formula & symmetry & system & theory & volume per atom [Å3/atom] \\
\hline
In5N4P & R3m, #160 & under 5 GPa & GFN1-xTB (tight binding) & 17.9 \\